Computed values

one W atom on free-standing pristine monolayer 1T-PtS2; r2SCAN+rVV10 (remark: this method missed its lab check; may not be converged); binding energy (at its deepest site, against the free atom, positive if bound): 5.96 eV; energy relative to the free atom (at the transition state for passing through): -4.01 eV; energy relative to bulk W (at its deepest site): 2.40 eV; energy relative to bulk W (at the transition state for passing through): 4.35 eV
surface reaction SiHF2_ads → SiF2_ads + H_ads on single-crystal Ir(111); rev-vdW-DF2 (remark: not checked against measurements); reaction energy (each species adsorbed separately): -1.02 eV
gaseous TeF2, name: tellurium difluoride; PBE0-D3(BJ)//ωB97X-D3(BJ) (remark: not checked against measurements); vertical ionization energy: 9.27 eV; adiabatic ionization energy: 9.18 eV; vertical electron affinity: 0.81 eV; anion vertical detachment energy: 3.06 eV
pseudomorphic V on Zn(0001); rev-vdW-DF2 (remark: the same calculation in r2SCAN+rVV10 missed its lab check on wetting; the program warned about an electronic state); binding energy per atom of the first monolayer against free atoms (positive if bound): 4.40 eV
SiGe (F-43m) with B on 3.7% of the Ge sites (8.7×10²⁰ cm⁻³), ordered alloy, periodic array of neutral dopants, at the undoped r2SCAN lattice, no spin-orbit coupling; r²SCAN (remark: not checked against measurements); energy of the conduction valley at L relative to the band edge (undoped host): 0.421 eV; change on doping in the energy of the conduction valley at L relative to the band edge: -0.020 eV
wurtzite GaN with substitutional Ca on 12.5% of cations, charge-compensated by N vacancies on 4.17% of the N sublattice, cell and ions relaxed to zero stress, one Ga42Ca6N46 SQS cell, single ferroelectric domain; r²SCAN (remark: not checked against measurements; the gap is narrow, which makes responses unsure); elastic constant C11: 246 GPa; elastic constant C12: 97 GPa; elastic constant C13: 90 GPa; elastic constant C33: 269 GPa; elastic constant C44: 68 GPa
Ir4Ca3Si4 in I-43m, geometry optimized at the r²SCAN level; LAK + Boltzmann transport with a constant mean free path (remark: the same calculation in r2SCAN missed its lab check); ordinary weak-field Hall coefficient at 295 K (negative if electron-like): -0.779 ×10⁻¹⁰ m³/C
4H-carborundum, Fe at an interstitial site (Fe_{i}), 4H polytype, charge +1, spin 3/2, about C3v symmetry, nucleus: Si with 4 C at 1.88 to 1.90 Å, 3.87 Å from the atom with the most spin, mean of 3 alike; PBEsol on HSE06 geometries (remark: the isotropic part lacks core polarization); isotropic ²⁹Si hyperfine coupling a: -7.33 MHz; axial ²⁹Si hyperfine coupling b (A∥ = a + 2b): -0.61 MHz
the reaction AlHCl* → AlH* + Cl* on Mo(110); rev-vdW-DF2 (remark: this method puts whole depositions too far uphill); reaction energy (each species adsorbed separately): -0.18 eV
clean (100)-oriented TiN surface, MoOCl4 adsorbed on a full inhibitor layer of acetylacetone (enol) (bound by Hacac → C5H7O2* + ½ H2; 3.4 per nm²), 1.78 nm² supercell; r2SCAN+rVV10 (remark: not checked against measurements; its electronic state is in doubt; the adsorbed precursor is ionized, so this holds only at about one per cell); molecular adsorption energy (negative if bound): -2.74 eV
amorphous form of Ru50Ta50, nonmagnetic calculation; RPBE on rescaled r2SCAN cells (remark: not checked against measurements; a learned potential made the glass); density: 14.03 g/cm³
gaseous 1-dimethylamino-2-propanol (Hdmap), C atom (bonded to H, O and 2 C), free molecule; r2SCAN ΔSCF on r2SCAN+rVV10 geometries; core-level C 1s binding energy (from the vacuum level, calibrated to one measured line): 291.87 eV; core-level C 1s binding-energy shift (relative to C bonded to 4 H in gaseous CH4): 1.03 eV; initial-state part of the C 1s shift (relative to C bonded to 4 H in gaseous CH4): 1.86 eV; final-state (screening) part of the C 1s shift (relative to C bonded to 4 H in gaseous CH4): -0.83 eV